GeMn$_{2}$O$_{6}$ (space group P4$_{2}$/mnm) by r²SCAN+U → formation energy from the elements -1.86 eV/atom
CsNbO$_{6}$U (space group P2$_{1}$/c) by r²SCAN+rVV10 → incompressibility 39 GPa